DFT results

crystal, symmetry, case, theory, result
rhombohedral CrGaO3 (chromium gallium oxide), R32, "+2.25% (0001) biaxial strain, out-of-plane dimension fixed", PBEsol, total magnetic moment per atom 0.0 μB per atom
trigonal Ga5BN4P2, P3m1, -, PET-OMAD-S (machine-learned potential), C44 69.51 GPa; Poisson's ratio (Voigt–Reuss–Hill average) 0.270; empirically predicted hardness H_V 11.97 GPa; v_L (polycrystal) 6.959 km/s; transverse sound velocity v_t of the polycrystalline aggregate 3.904 km/s; θ_D from the mean sound velocity 554.4 K